Compound, Space group, Method, Magnetisation [T], Spin polarisation at Fermi level [%]
Fe6CN, R-3, DFT (r2SCAN), 2.05, -36
Ag₂F₈SrTl, P2/m, DFT (r2SCAN), 0.067, -100
La2GdMg3Rh2Pt, Amm2, DFT (r2SCAN), 0.43, 5
GaSc₂Zn₂, C2/m, DFT (r2SCAN), 0.023, 7